clean Co(0001), Ru atom (bonded to 6 C, and to 4 Co of the surface) of intact adsorbed RuCp2, 1.19 nm⁻² coverage / r²SCAN+rVV10 (remark: partly dissociated, with a bond stretched by over 18%; at best metastable, as a reacted form is lower) / minimum bond distance r_min(Ru–C): 2.22 angstrom / largest bonded Ru–C distance: 2.28 angstrom / d_min(Ru_ads–Co_surf): 2.38 angstrom / max. Ru-Co bond length (adsorbate-substrate): 3.08 angstrom / perpendicular height above the outermost heavy atom of the adsorbate-free substrate: 2.0 angstrom
bare W(110), Ru atom (bonded to 4 C, and to 4 W of the surface) of intact adsorbed (benzene)(1,3-cyclohexadiene)ruthenium, coverage 0.88 per nm² / r²SCAN+rVV10 (remark: partly dissociated, with a bond stretched by over 18%) / minimum bond distance r_min(Ru–C): 2.15 angstrom / largest bonded Ru–C distance: 2.24 angstrom / d_min(Ru_ads–W_surf): 2.36 angstrom / max. Ru-W bond length (adsorbate-substrate): 2.93 angstrom / perpendicular height above the outermost heavy atom of the adsorbate-free substrate: 1.9 angstrom